DFT results

1. ordered Cs₀.₅K₀.₅Br [No. 225]: r2SCAN+rVV10 formation energy -1.97 eV/atom
2. NiSi2P3 [I-4m2]: r2SCAN meta-GGA formation energy -0.23 eV/atom
3. bismuth orthoniobate [No. 15]: r2SCAN+D4 formation energy -2.34 eV/atom
4. YbSn3 [Pm-3m]: r2SCAN meta-GGA formation energy -0.42 eV/atom; vs measured: formation enthalpy -45.86 kcal/mol (AuCu3 type, 298 K, DTA)
5. KCrSe3 [Cmcm]: r2SCAN+rVV10 formation energy -0.87 eV/atom
6. TaKSiO₅ [No. 32]: r2SCAN meta-GGA formation energy -2.97 eV/atom
7. Rh₅Tc [No. 187]: r2SCAN meta-GGA formation energy -0.04 eV/atom
8. WSCl4 [I4]: r2SCAN+D4 formation energy -1.00 eV/atom
9. AlInMgS₄ [No. 82]: r2SCAN meta-GGA formation energy -1.21 eV/atom
10. germanium(II) iodide [No. 194]: r2SCAN+D4 formation energy -0.18 eV/atom; vs measured: GeI2 (P-3m1): formation enthalpy -92 kJ/mol, or -0.318 eV/atom (298 K)
11. BaHSBr [Cm]: r2SCAN+rVV10 formation energy -1.60 eV/atom
12. Pb₂TeO₅ [No. 15]: r2SCAN+rVV10 formation energy -1.32 eV/atom
13. Li2S [P4/nmm]: r2SCAN meta-GGA formation energy -1.42 eV/atom; vs measured: Li2S (Fm-3m): formation enthalpy -441.4 kJ/mol (298.15 K)
14. PbSrCs₂F₆ [No. 148]: r2SCAN meta-GGA formation energy -3.18 eV/atom
15. ordered Ta₀.₅Nb₀.₅ [No. 67]: r2SCAN meta-GGA formation energy 0.00 eV/atom
16. In₂LaBa [No. 139]: r2SCAN meta-GGA formation energy -0.55 eV/atom
17. disodium tin trioxide [No. 12]: r2SCAN+rVV10 formation energy -1.98 eV/atom; vs measured: Na2SnO3 (phase not stated): formation enthalpy -276 kcal/mol (298 K)
18. In₂Ca [No. 74]: r2SCAN meta-GGA formation energy -0.53 eV/atom
19. BiHgLi₅ [No. 160]: r2SCAN meta-GGA formation energy -0.46 eV/atom
20. cubic zirconium(IV) oxide [No. 225]: r2SCAN meta-GGA formation energy -3.69 eV/atom; vs measured: ZrO2 (baddeleyite, P21/c): formation enthalpy -1097.5 kJ/mol (298.15 K)
21. Hg2Zn3(CN)4Cl2 [Cm]: r2SCAN+rVV10 formation energy -0.03 eV/atom
22. Y₂C₂HCl [No. 8]: r2SCAN meta-GGA formation energy -0.99 eV/atom
23. monazite-type thorium(IV) silicate: r2SCAN meta-GGA formation energy -3.61 eV/atom; vs measured: formation enthalpy -2110.8 kJ/mol, or -3.6462 eV/atom (huttonite, 298.15 K)
24. ZrRb₂Se₃ [No. 63]: r2SCAN+rVV10 formation energy -1.59 eV/atom
25. IrLi₂F [No. 166]: r2SCAN meta-GGA formation energy -1.67 eV/atom
26. Th₂CPo [No. 166]: r2SCAN+rVV10 formation energy -0.82 eV/atom
27. PdLiF₂ [No. 166]: r2SCAN meta-GGA formation energy -2.12 eV/atom
28. Zr₂LiN₃ [No. 12]: r2SCAN meta-GGA formation energy -1.66 eV/atom
29. CuTl2 [Fm-3m]: r2SCAN meta-GGA formation energy 0.20 eV/atom
30. PbBi2Po2Te2 [R-3m]: r2SCAN+rVV10 formation energy -0.29 eV/atom
31. OsTh₂Si₃ [No. 44]: r2SCAN+rVV10 formation energy -0.74 eV/atom
32. Rh₄Ge₃Te₅ [No. 146]: r2SCAN meta-GGA formation energy -0.39 eV/atom